Calculated properties

MgCd$_{4}$SSe$_{4}$ (R3m, No. 160) / PET-OMat-S (machine-learned potential) / Hill shear modulus 15.47 GPa / polycrystalline Young's modulus (Hill) 41.70 GPa / elastic stiffness constant C$_{11}$ 70.78 GPa / elastic stiffness constant C$_{12}$ 35.20 GPa / elastic stiffness constant C$_{13}$ 30.94 GPa / elastic stiffness constant C$_{33}$ 75.72 GPa
In$_{5}$Al$_{3}$P$_{4}$Sb$_{4}$ (R3m, No. 160) / PET-OMAD-S (machine-learned potential) / Hill shear modulus 24.00 GPa / polycrystalline Young's modulus (Hill) 62.74 GPa / elastic stiffness constant C$_{11}$ 89.25 GPa / elastic stiffness constant C$_{12}$ 37.15 GPa / elastic stiffness constant C$_{13}$ 32.83 GPa / elastic stiffness constant C$_{33}$ 104.9 GPa
Sr$_{2}$Au$_{2}$PAs (P-6m2, No. 187) / PBEsol / Hill shear modulus 39.69 GPa / polycrystalline Young's modulus (Hill) 99.71 GPa / elastic stiffness constant C$_{11}$ 161.2 GPa / elastic stiffness constant C$_{12}$ 65.49 GPa / elastic stiffness constant C$_{13}$ 30.16 GPa / elastic stiffness constant C$_{33}$ 84.75 GPa
La2Zn5In3 (P-4m2) / PET-OMat-S (machine-learned potential) / Hill shear modulus 22.62 GPa / polycrystalline Young's modulus (Hill) 60.18 GPa / elastic stiffness constant C$_{11}$ 98.01 GPa / elastic stiffness constant C$_{12}$ 28.18 GPa / elastic stiffness constant C$_{13}$ 48.98 GPa / elastic stiffness constant C$_{33}$ 83.16 GPa
InAlAsSb (Pmc21), on the lattice of InAlPSb / r2SCAN / Hill shear modulus 30.50 GPa / polycrystalline Young's modulus (Hill) 80.14 GPa / Poisson's ratio (Voigt–Reuss–Hill average) 0.314 / longitudinal wave velocity of the polycrystalline aggregate 4.659 km/s / shear sound speed (polycrystalline) 2.427 km/s
MgSc2N (P63/mmc) / MACE-MPA-0 (machine-learned potential) / Hill shear modulus 27.35 GPa / polycrystalline Young's modulus (Hill) 71.86 GPa / elastic stiffness constant C$_{11}$ 146.2 GPa / elastic stiffness constant C$_{12}$ 54.31 GPa / elastic stiffness constant C$_{13}$ 17.98 GPa / elastic stiffness constant C$_{33}$ 117.4 GPa
Y3HfO (Pm-3m) / SevenNet-l3i5 (machine-learned potential) / Hill shear modulus 26.83 GPa / polycrystalline Young's modulus (Hill) 73.12 GPa / elastic stiffness constant C$_{11}$ 115.5 GPa / elastic stiffness constant C$_{12}$ 75.29 GPa / elastic stiffness constant C$_{44}$ 32.53 GPa / Poisson's ratio (Voigt–Reuss–Hill average) 0.363
O1-NiO2 (P-3m1) / rev-vdW-DF2 / Hill shear modulus 45.28 GPa / polycrystalline Young's modulus (Hill) 112.7 GPa / elastic stiffness constant C$_{11}$ 342.9 GPa / elastic stiffness constant C$_{12}$ 84.75 GPa / elastic stiffness constant C$_{13}$ 21.71 GPa
Ag$_{2}$LiSbTe$_{4}$ (I-42m, No. 121) / PET-OMAD-S+D3(BJ) (machine-learned potential) / Hill shear modulus 10.28 GPa / polycrystalline Young's modulus (Hill) 28.24 GPa / elastic stiffness constant C$_{11}$ 44.39 GPa / elastic stiffness constant C$_{12}$ 30.97 GPa / elastic stiffness constant C$_{13}$ 33.87 GPa / elastic stiffness constant C$_{33}$ 52.20 GPa
TiTa$_{2}$VC$_{4}$ (R3m, No. 160) / PET-OMAD-S (machine-learned potential) / Hill shear modulus 172.9 GPa / polycrystalline Young's modulus (Hill) 431.4 GPa / elastic stiffness constant C$_{11}$ 508.4 GPa / elastic stiffness constant C$_{12}$ 158.4 GPa / elastic stiffness constant C$_{13}$ 192.2 GPa / elastic stiffness constant C$_{33}$ 462.4 GPa
InGa$_{3}$Sb$_{2}$As$_{2}$ (P3m1, No. 156) / PET-OMAD-S (machine-learned potential) / Hill shear modulus 25.08 GPa / polycrystalline Young's modulus (Hill) 64.47 GPa / elastic stiffness constant C$_{11}$ 80.54 GPa / elastic stiffness constant C$_{12}$ 35.78 GPa / elastic stiffness constant C$_{13}$ 27.37 GPa / elastic stiffness constant C$_{33}$ 111.2 GPa
Mn$_{2}$CoPt$_{2}$Ni (P4mm, No. 99) / MACE-MPA-0 (machine-learned potential) (remark: not the ground state) / Hill shear modulus 71.14 GPa / polycrystalline Young's modulus (Hill) 188.1 GPa / elastic stiffness constant C$_{11}$ 255.7 GPa / elastic stiffness constant C$_{12}$ 92.97 GPa / elastic stiffness constant C$_{13}$ 167.0 GPa / elastic stiffness constant C$_{33}$ 238.5 GPa